Calculated properties

Mg2Co5InB2 (P4/mbm, #127) was studied in DFT-r2SCAN, where its mean Bader charge (Mg) equals 1.62 e, its mean Bader charge (Co) equals -0.45 e, its mean Bader charge (In) equals 0.00 e and its mean Bader charge (B) equals -0.50 e. Ta3AsTe3 (P63/m, #176) was studied in DFT-r2SCAN, where its unscreened plasma energy of free electrons equals 1.77 eV, its least unscreened plasma energy over polarisations equals 1.47 eV, its lowest plasmon equals 19.43 eV, its sunlight absorbed by an opaque piece equals 56 %, its daylight through a 10 nm film equals 39 % and its width of hyperbolic range equals 0.00 eV. Tl2U2SnTe6 (C2/m) was studied in r2SCAN+rVV10, where its calculated band gap with spin-orbit coupling equals 0.00 eV. Within DFT-r2SCAN, Fe4Co (R-3m) is found to have a magnetisation of 2.50 T and a spin polarisation at Fermi level of -26 %. Within r2SCAN+rVV10, GaSbS3 (P21/c, #14) is found to have a quadrupole coupling size (Sb) of 321 MHz and a highest NQR line (Sb) of 92.7 MHz. Within DFT-r2SCAN, BaSrAgAu (Amm2) is found to have a states at Fermi level with spin-orbit coupling of 0.65 per eV per atom. Sc2O (P-3m1, #164) was studied in DFT-r2SCAN, where its formation energy equals -2.11 eV/atom. Within r2SCAN+rVV10, AlPS4 (P-42c) is found to have a distance to the next valence band of 0.61 eV.